Calculated properties

[DFT (r2SCAN)] CaTi4O9 in P4/n: theoretical minimum direct energy gap = 3.06 eV
[r2SCAN+rVV10] KAlH4P4O14 in P-1: theoretical minimum direct energy gap = 6.63 eV
[DFT (r2SCAN)] La2BiInO7 in Imma: theoretical minimum direct energy gap = 1.37 eV, theoretical E_g (with SOC) = 1.39 eV
[DFT (r2SCAN)] LiO3 in Imm2: theoretical minimum direct energy gap = 1.63 eV
[r2SCAN+U] Ca2MgFeSi4O12 in C2: theoretical minimum direct energy gap = 3.37 eV
[DFT (r2SCAN)] AgMoO3F in P21/m: theoretical minimum direct energy gap = 2.12 eV
[DFT (r2SCAN)] CuInZrS3 in Cmcm: theoretical minimum direct energy gap = 0.69 eV
[r2SCAN+rVV10] AlSiS in R-3m: theoretical minimum direct energy gap = 1.86 eV